Simulation summary

## monoclinic hafnium(IV) oxide (P21/c, No. 14), palladium on the hafnium site, charge -2, atom: Hf with 7 O at 1.95 to 2.28 Å, 4.0 Å from the defect
r²SCAN ΔSCF results
remark: such values missed their lab check, which had only other elements; the frozen core may make Hf's shifts 10 to 20% too large
Hf 4f core-level shift (CLS) referenced to the ideal bulk crystal: -0.75 eV
initial-state term of ΔE_B(Hf 4f) (defective minus perfect crystal): -0.72 eV
core-hole screening component of the hafnium 4f XPS chemical shift vs. the defect-free crystal: -0.03 eV